Computed values

When Y on Ge's site in α-quartz GeO2 (P3121) (with the pure elements as reservoirs) is calculated with r2SCAN with HSE06 band edges (remark: not converged with the cell's size; not checked against measurements), the defect formation energy E^f for a mid-gap Fermi level is -2.27 eV and the most stable charge state with the Fermi level at midgap is -1 e.
We ran r2SCAN+rVV10 on wurtzite ZnO with 25% Na and 25% Ga on the cation sublattice (zero external stress, random alloy modelled by one Zn24Na12Ga12O48 SQS) (remark: not checked against measurements) and found that its a-axis lattice constant is 3.299 Å and its cell parameter c is 5.230 Å.
We ran PBEsol at r2SCAN's lattice on the complex formed by a Se vacancy and an interstitial H atom (V(Se)–H(i)) in zinc monoselenide (charge +1, C2v symmetry, local vibrational mode: the 3rd highest of 3, a bend or wag of H across its bonds to Zn and Zn) and found that its harmonic vibrational frequency (64-site supercell, single k-point) is 586 cm-1.
When an isolated Lu⁰–Bi⁰ atom pair (lowest-energy state found, separate α and β spatial orbitals) is calculated with scalar-relativistic r2SCAN, the expectation value of S² at a separation of 1.6 Å is 0.00, the expectation value of S² at a separation of 1.8 Å is 0.00, the expectation value of S² at a separation of 2 Å is 0.00, the expectation value of S² at a separation of 2.2 Å is 0.00, the expectation value of S² at a separation of 2.4 Å is 0.00 and the expectation value of S² at a separation of 2.6 Å is 0.00.